First-principles data

PBEsol+DMFT run on Mo2CrRhN (P4/mmm, no. 123) finished: largest lasting moment of a d shell in the paramagnet = 0.797 μB, largest instantaneous moment of a d shell = 2.167 μB, mass enhancement of the quasiparticles = 1.453